DFT results

Formula	Symmetry	System	Method	Remark	Surface energy γ [J m⁻²]	lab value
orthorhombic tridymite (SiO2)	C2221	(110) surface, 13.2 Å film	PBE+D3	doubtful: it includes the strain energy of another functional's geometry	1.87	SiO2 (amorphous, fused silica): mean surface energy 0.3 J/m² (approximate, solid-vapour)
Ru<sub>2</sub>PtNi intermetallic	P4mm	(110) slab, 3.8 Å film	MACE-MPA-0 (machine-learned potential)	-	2.35	-
rock-salt ScN	Fm-3m	(110) surface, 12.8 Å film	PET-OMAD-S (machine-learned potential)	-	2.88	-
monoclinic GaInO<sub>3</sub>	C2/m	(100) slab, 19.4 Å film	PBEsol+D3(BJ)	doubtful: it includes the strain energy of another functional's geometry	0.87	-
iridium platinum silicide (IrPtSi<sub>2</sub>)	P2<sub>1</sub>/m	(001) slab, 18.1 Å film	PBEsol	-	2.16	-
Si<sub>2</sub>CGe	R3m	(11-20) slab, 7.1 Å film	PBE	-	1.10	-
GaInNAs	P3m1	(11-20) slab, 5.6 Å film	PET-MAD-S 1.6 (machine-learned potential)	-	0.70	-
NaCl-type lutetium bismuthide	-	(001) slab, 12.3 Å film	r2SCAN	-	0.54	-
Co<sub>9</sub>Cu intermetallic	Amm2	(010) slab, 12.5 Å film	EAM (force field)	-	2.31	-
Cr<sub>2</sub>CN	P-3m1	(0001) slab, 8.1 Å film	r2SCAN	doubtful: it includes the strain energy of another functional's geometry	0.79	-
fluorite-type cobalt disilicide	-	(111) slab, 12.3 Å film	revPBE	doubtful: it includes the strain energy of another functional's geometry	1.47	-
hafnium oxide (Hf<sub>3</sub>O<sub>8</sub>)	Cmmm	(010) slab, 16.8 Å film	PBE	-	0.62	-
NbSiC<sub>2</sub>	P6<sub>3</sub>mc	(10-10) slab, 5.5 Å film	PBEsol	doubtful: it includes the strain energy of another functional's geometry	1.88	-
Al2PAs	R3m	(11-20) surface, 3.9 Å film	r2SCAN+D4	doubtful: it includes the strain energy of another functional's geometry	0.84	-
WC-type vanadium nitride	-	(11-20) slab, 8.1 Å film	MACE-MPA-0 (machine-learned potential)	-	2.12	-
SnTiO4	I41md	(110) surface, 4.7 Å film	PBE	-	0.76	-
rocksalt lanthanum phosphide	Fm-3m	(110) slab, 12.7 Å film	MACE-MPA-0 (machine-learned potential)	-	1.18	-
hcp Pb	P63/mmc	(0001) surface, 17.5 Å film	PET-MAD-S 1.6 (machine-learned potential)	-	0.31	Pb (fcc, Fm-3m): mean surface energy 0.56 J/m²
ordered Cd<sub>0.2</sub>Zn<sub>0.8</sub>S	R3m	(11-20) slab, 3.8 Å film	PBEsol	-	0.39	-
Ti<sub>4</sub>CN<sub>3</sub>	P4/mmm	(110) slab, 6.3 Å film	WC	doubtful: it includes the strain energy of another functional's geometry	1.62	-
In4AlN2Sb3	R3m	(11-20) surface, 4.1 Å film	PBEsol	doubtful: it includes the strain energy of another functional's geometry	0.22	-
ordered PbS<sub>0.5</sub>Se<sub>0.5</sub>	R-3m	(11-20) slab, 8.5 Å film	revPBE	doubtful: it includes the strain energy of another functional's geometry	0.17	-
ordered Cd<sub>0.5</sub>Zn<sub>0.5</sub>Se	P3m1	(11-20) slab, 4.1 Å film	PET-MAD-S 1.6 (machine-learned potential)	-	0.29	-
silver silicide (AgSi<sub>4</sub>)	Fmmm	(100) slab, 7.4 Å film	PBEsol	-	0.41	-
SrAg<sub>2</sub>Sn<sub>2</sub> intermetallic	I4/mmm	(100) slab, 9.2 Å film	SevenNet-0 (machine-learned potential)	-	0.50	-
CoPtNi intermetallic	I4mm	(110) slab, 7.4 Å film	PBEsol	-	2.48	-
CuZrSiAs	P4/nmm	(100) slab, 3.6 Å film	PET-OMat-S (machine-learned potential)	-	1.34	-
Mg4CdO5	Immm	(010) surface, 4.4 Å film	PBE	-	0.70	-
ordered W<sub>0.5</sub>Mo<sub>0.5</sub>Si<sub>2</sub>	Cmmm	(010) slab, 15.6 Å film	RPBE	doubtful: it includes the strain energy of another functional's geometry	2.33	-
wurtzite ZnSe	P63mc	(10-10) surface, 14.0 Å film	PBE+D3(BJ)	doubtful: it includes the strain energy of another functional's geometry	0.50	ZnSe (F-43m): surface energy 0.6 J/m² ((110) face, fracture energy, fracture experiments)
lead cadmium sulfide (PbCd<sub>2</sub>S<sub>3</sub>)	Imm2	(100) slab, 6.3 Å film	PBEsol	-	0.32	-
ordered GeS<sub>0.2</sub>Se<sub>0.4</sub>Te<sub>0.4</sub>	Cm	(010) slab, 6.0 Å film	LDA	doubtful: it includes the strain energy of another functional's geometry	0.52	-